Compound & Space group & Method & Real part of the dielectric function at 633 nm & Imaginary relative permittivity (2nk) at 633 nm \\
\hline
SbSnZr & No. 129 & r²SCAN & 13 & 17 \\
BPd₂Rh₄Sc₂ & No. 139 & r²SCAN & 11 & 27 \\
La6SbSe5 & C2/m & r2SCAN+rVV10 & 1.5 & 2.4 \\
SrCaPtAu & F-43m & r²SCAN & 1.1 & 22 \\
Ir₆Ta₇ & No. 166 & r²SCAN & 7.2 & 26 \\
CoLaZr & No. 129 & r²SCAN & 2.6 & 24 \\
Mn₃Ta₂Zr & No. 123 & r²SCAN & 18 & 31 \\
Rh6Sn3B2Bi2 & P-62m & r²SCAN & -0.46 & 17 \\
Y2MgIr2 & C2/c & r²SCAN & 2.4 & 19 \\
SrIrPtGa2 & P4/nmm & r²SCAN & -5.3 & 24 \\
CaPd₄ & No. 87 & r²SCAN & -2.1 & 19 \\
FeSi₂ & No. 12 & r²SCAN & 26 & 11 \\
Ga₄La₂Pd₃Rh & No. 115 & r²SCAN & -5.6 & 17 \\
Ir₃Se₂Te₄ & No. 12 & r²SCAN & 16 & 13 \\
CaNi₂Zn₁₀ & No. 69 & r²SCAN & -10 & 21 \\
Pd₃Sr₂Zn₆ & No. 189 & r²SCAN & -13 & 15 \\
Br₃SiTb₃ & No. 214 & r2SCAN+rVV10 & 2.0 & 5.4 \\
AuCuO₂ & No. 98 & r²SCAN & 4.1 & 1.8 \\
RbS₂Yb & No. 166 & r2SCAN+rVV10 & 3.9 & 1.0 \\
AgNi₄Sc & No. 216 & r²SCAN & -12 & 20 \\
RbZr2Se6 & Immm & r2SCAN+rVV10 & 4.8 & 3.6 \\
AsMgRh & No. 189 & r²SCAN & 2.3 & 14 \\
Cd₄HgO₅ & No. 87 & r²SCAN & 7.5 & 2.8 \\
Ba2Pd6AuSb & C2/m & r²SCAN & 1.6 & 19 \\